r²SCAN+D3(BJ) predicts that tetragonal magnesium titanium oxide MgTiO₃ (P4mm, no. 99) (remark: doubtful) has a direction-averaged hole mass m_h (harmonic mean) of 1.379 m_0.
SOGGA11 predicts that Sr2ZrPbO6 (C2/m) (remark: doubtful) has a direction-averaged hole mass m_h (harmonic mean) of 2.248 m_0.
r²SCAN+rVV10 predicts that triclinic C₄H₂₄Cl₂N₈NiO₈Se₄ (P1̄, no. 2) (cell parameters taken from C₄H₂₄Cl₂N₈NiO₈S₄) has a direction-averaged hole mass m_h (harmonic mean) of 2.410 m_0 and a largest single-site spin moment (m_max) of 1.578 Bohr magnetons.
DFT-PBEsol predicts that orthorhombic In₃Al₂P₃Sb₂ (Imm2, no. 44) ([100] axis strained uniaxially by -0.5%) has a direction-averaged hole mass m_h (harmonic mean) of 0.139 m_0, a strain energy E_s of 0.178 meV atom⁻¹ and a uniaxial stress σ (positive in tension) of -0.417 GPa.
rSCAN predicts that As4GeS8 (F-43m) has a direction-averaged hole mass m_h (harmonic mean) of 0.664 m_0 and a median optical excitation energy of 3.775 eV.
GLLB-SC predicts that monoclinic C₇H₃IN₄ (P2₁, no. 4) (under an applied pressure of 3 GPa) (remark: doubtful) has a direction-averaged hole mass m_h (harmonic mean) of 1.126 m_0.
DFT-PBEsol gives tetragonal TiSiO₄ (I4₁/a, no. 88) ([110] axis strained uniaxially by +4.5%) (remark: doubtful) a direction-averaged hole mass m_h (harmonic mean) of 3.020 m_0.
r²SCAN+D3(BJ) predicts that rhombohedral LiNCO (R3̄, no. 148) has a direction-averaged hole mass m_h (harmonic mean) of 2.919 m_0.
mTASK predicts that hexagonal Al₂TeSe (P6₃mc, no. 186) has a direction-averaged hole mass m_h (harmonic mean) of 0.715 m_0.
DFT (LDA) predicts that beta-cristobalite SiO₂ (I4̄2d, no. 122) (remark: doubtful) has a direction-averaged hole mass m_h (harmonic mean) of 5.234 m_0.
r²SCAN+D3(BJ) gives PbZn2O3 (Immm) (at 10 GPa) a direction-averaged hole mass m_h (harmonic mean) of 0.772 m_0.
BLYP+D3(BJ) predicts that orthorhombic BaP₂O₄H₄ (Ccce, no. 68) ([001] axis strained uniaxially by -0.5%) (remark: doubtful: it relaxed to a cell whose proportions differ from the given one's by over 8%) has a direction-averaged hole mass m_h (harmonic mean) of 1.351 m_0, a strain energy E_s of 0.064 meV atom⁻¹ and a uniaxial stress σ (positive in tension) of -0.329 GPa.
DFT-PBEsol predicts that monoclinic Zn₂Si₂As₃Sb (C2, no. 5) has a direction-averaged hole mass m_h (harmonic mean) of 0.119 m_0, a Voigt–Reuss–Hill shear modulus of 40.30 GPa, a Hill-averaged Young's modulus of 101.4 GPa, a Voigt-Reuss-Hill Poisson ratio ν_VRH of 0.258 and a v_L (polycrystal) of 5.035 km/s.
DFT-PBEsol gives orthorhombic Cd₃MgS₂Te₂ (Pmm2, no. 25) a direction-averaged hole mass m_h (harmonic mean) of 0.255 m_0.
r²SCAN+D3(BJ)-ATM predicts that orthorhombic CO₂ (Pbcn, no. 60) has a direction-averaged hole mass m_h (harmonic mean) of 3.185 m_0.
DFT-PBEsol gives Mg3P2 (C2/m) a direction-averaged hole mass m_h (harmonic mean) of 0.469 m_0.